compound	space group	functional	result
ZnCo2La6	Immm	r²SCAN	mean Bader basin volume (La) 29.5 Å³; mean Bader basin volume (Co) 22.6 Å³; mean Bader basin volume (Zn) 31.5 Å³
Au3Na2CsSb2	R-3m	r2SCAN+rVV10	mean Bader basin volume (Cs) 35.7 Å³; mean Bader basin volume (Na) 10.9 Å³; mean Bader basin volume (Au) 28.3 Å³; mean Bader basin volume (Sb) 39.9 Å³